Calculated properties

orthorhombic LiScSiO₄ (Pnma) by r2SCAN => fraction of the positive contribution to thermal expansion canceled by modes with negative Grüneisen parameters at 300 K (r2SCAN) 0.00 %, mean linear thermal expansion coefficient at 300 K within the full quasi-harmonic approximation (r2SCAN) 11.5 10⁻⁶/K
tetragonal Cu₂WTe₄ (I4̄2m) by r²SCAN+rVV10 => net magnetization 0.00 μ_B/atom
tetragonal MgCdZn₂Se₄ (I4̄2m) by ensemble Monte Carlo (on r²SCAN's valleys corrected by HSE06) => average electron transit velocity for the first 50 nm traveled in a 100 kV/cm field 2.93 10⁷ cm/s, electron drift velocity at 100 kV/cm 1.09 10⁷ cm/s
tetragonal Ag₂BeSiTe₄ (I4̄) by r2SCAN => bulk modulus 50 GPa
stannite CZTS by an optimally tuned hybrid (PBE-based, with a spin-orbit correction) => calculated lowest direct band gap minus fundamental band gap from the optimally tuned hybrid 0.00 eV
hexagonal SrBe₃O₄ (0001) (P6̄2c) by r2SCAN => E_surf 0.96 J/m^2
rhombohedral SrSn₂P₂ (R3̄m) by HSE06 => cell volume per atom 26.1 Å³/atom
rhombohedral strontium germanate (SrGeO₃) (R3̄) by r2SCAN => shear modulus 56 GPa, Young's modulus 149 GPa
monoclinic Sc₃InS₆ (C2) by HSE06 => calculated E_gap 2.23 eV
orthorhombic La₂Cu₂Hg (Cmmm) by r2SCAN => formation energy from the elements -0.34 eV atom⁻¹
monoclinic Ag₂HgGeTeSe₃ (Cm), start: HSE06, carriers: electrons by G₀W₀@HSE06 => G₀W₀ conduction-band effective mass in the light-mass direction 0.08 m₀, G₀W₀ conduction-band effective mass in the heavy-mass direction 0.11 m₀, m*_DOS (electrons, G0W0) 0.08 m₀, assured m*_DOS,e (G₀W₀) 0.08 m₀, G0W0 Fermi surface complexity factor for electrons 0.8, assured Fermi surface complexity factor for electrons from G0W0 0.8
rhombohedral ZnPdF₆ (R3̄) by rev-vdW-DF2 => net magnetization 0.00 μ_B/atom
orthorhombic CaCuAs₂ (Pnma) by isotropic Eliashberg theory in r²SCAN => superconducting critical temperature T_c from the isotropic Eliashberg equations 1.4 K
rhombohedral barium arsenate (Ba₃(AsO₄)₂) (R3̄m) by r2SCAN => formation energy from the elements -2.52 eV atom⁻¹; vs experiment: formation enthalpy -3421.7 kJ/mol (298.15 K)
tetragonal lead-tin yellow type I (Pb₂SnO₄) (P4₂/mbc) by r2SCAN => cell volume per atom 17.6 Å³/atom
orthorhombic BaPd₂Ga (Pmmn) by r²SCAN with the coupling to phonons => r2SCAN Sommerfeld coefficient 3.78 mJ/(mol K²)
α-gallium germanium telluride by HSE06 with spin-orbit coupling where it matters, averaged at 300 K, over all directions => direction-averaged hole mass from HSE06 0.22 m₀
Sc3SiS2 (Immm) by r2SCAN => shear modulus 66 GPa, Young's modulus 160 GPa
Y2ZrO5 (P21/c) by r2SCAN => r2SCAN high-frequency relative permittivity 4.21
monoclinic HgZn₂S₃ (Cc) by r2SCAN => calculated Kane energy E_P of the lowest direct interband transition 5.53 eV
hexagonal GdNiAl (P6̄2m) by r2SCAN => density 7.35 g/cm3, energy above the convex hull of competing phases 6 meV/atom, energy of cohesion 4.63 eV atom⁻¹, total density of states (TDOS) at E_F 0.62 per eV per atom
P4S3 (Pnma) by r²SCAN+rVV10 => density 2.15 g/cm3, energy above the convex hull of competing phases 4 meV/atom, energy of cohesion 3.50 eV atom⁻¹; vs experiment: P4S3 (phase not stated): density 2.03 g/cm³ (290 K, orthorhombic)
rhombohedral thallium hexafluoroantimonate (TlSbF₆) (R3̄) by r²SCAN+rVV10 => maximum acousto-optic figure of merit M_2 for longitudinal waves 21.08 10⁻¹⁵ s³/kg, highest value of the Brillouin figure n⁷p²/(ρv) 192.5 10⁻⁹ m² s/kg, orientation-averaged dn/dp 22.02 10⁻³ per GPa, max. stress optical coefficient (SOC) 13.7 per TPa
orthorhombic Ca₃Ni₄Sn₄ (Immm) by r2SCAN => avg. imaginary dielectric constant from band-to-band transitions (800–2500 nm) 31.3, spectrally averaged (700–1350 nm) volume-normalised absorption of a small nanosphere in water 6.9 μm² per μm³, spectrally averaged (400–700 nm) volume-normalised absorption of a small nanosphere in water 21.9 μm² per μm³
Na2PdSe2 (Cmc21), (011) surface by r2SCAN (remark: may be polar) => E_surf 0.46 J/m^2
hexagonal LaPd₅ (P6/mmm), wavelength: 633, thickness: 10 by PBEsol => yellowness (b*) 1, chroma C* 1, α_sol (flat surface) 38 %, daylight transmittance at a film thickness of 10 nm 20 %, energy width of the hyperbolic regime 0.00 eV, reflectance difference between polarizations at 633 nm 9 points
rhombohedral PZO (PbZrO₃) (R3̄) by Boltzmann equation in r²SCAN+rVV10 => relative coherence contribution to the lattice thermal conductivity at 300 K (BTE, r2SCAN) 5.72 %, κ_L,max/κ_L,min at 300 K (r2SCAN, BTE) 4.43, minimum over directions of the lattice thermal conductivity κ_l at 300 K from r2SCAN Boltzmann transport 1.47 W m-1 K-1, r2SCAN Boltzmann-equation mean phonon linewidth relative to frequency at 300 K 2.50 %, directionally averaged lattice thermal conductivity κ_L at 300 K from the r2SCAN phonon BTE 4.83 W m-1 K-1; vs experiment: PbZrO3 (Pbam): thermal conductivity 0.0136 W/(cm K) (ceramic, 345.2 K, 74.5% dense, measured in vacuum)
orthorhombic Y₂Te₅ (Cmcm) by Boltzmann equation in r²SCAN+D4 (remark: without scattering by electrons; metallic, and in good metals electrons carry most of the heat; the lattice part leaves out scattering by electrons, so may be too high) => directionally averaged lattice thermal conductivity κ_L at 300 K from the r2SCAN phonon BTE 2.69 W m-1 K-1, minimum over directions of the lattice thermal conductivity κ_l at 300 K from r2SCAN Boltzmann transport 0.56 W m-1 K-1, r2SCAN+rVV10 anisotropy ratio (max/min) of the lattice thermal conductivity at 300 K 6.69
beta-tantalum oxynitride (P2₁/c) by r²SCANh => calculated E_gap 3.07 eV; vs experiment: band gap 2.4 eV
tetragonal Ag₂BeSnSe₄ (I4̄), temperature: 300, mass of: Ag, mass: 27.0 by Boltzmann equation in r²SCAN, with Ag's mass set to 27 => off-diagonal share of the phonon thermal conductivity at 300 K from r2SCAN Boltzmann transport with one atomic species assigned a different mass 8.44 %, four-phonon scattering fraction for heat-carrying modes at 300 K from the Boltzmann transport equation with r2SCAN and an altered atomic mass for one element 27.4 %, phonon MFP at 50% κ_L accumulation at 300 K from the r2SCAN BTE with the atomic mass of one element modified 17.2 nm, κ_L along a at 300 K (BTE, r2SCAN, one element's mass modified) 1.57 W m-1 K-1, r2SCAN lattice thermal conductivity κ_lat in the b direction at 300 K from the Boltzmann transport equation with one element's mass altered 1.57 W m-1 K-1, r²SCAN Boltzmann transport lattice thermal conductivity κ_lat along c at 300 K with an artificial mass for one element 1.47 W m-1 K-1
orthorhombic CaNb₂O₄ (Pbcm), temperature: 300 by r2SCAN => r2SCAN Boltzmann-transport lattice thermal conductivity κ_l along the best-conducting direction at 300 K 23.65 W m-1 K-1, isotopically pure average lattice thermal conductivity at 300 K (r2SCAN, BTE) 17.17 W m-1 K-1, 4ph scattering rate Γ_4ph normalised by the total rate for heat-carrying modes at 300 K (BTE with r2SCAN force constants) 3.9 %, Λ at κ_cum/κ_L = 0.5 (r2SCAN phonon BTE, 300 K) 43.6 nm, lattice thermal conductivity κ_a at 300 K from r2SCAN BTE calculations 22.00 W m-1 K-1, r2SCAN lattice thermal conductivity κ_L in the b direction at 300 K from the phonon Boltzmann equation 23.65 W m-1 K-1
monoclinic RbGdW₂O₈ (C2/c) by HSE06, on the structure from r²SCAN+U, of the electrons alone, at long wavelengths => optical anisotropy Δn 0.057, optical index n 1.983